Simulation summary

At the r2SCAN level, As2MgSi (Pna2_1) shows a formation energy of -0.42 eV per atom.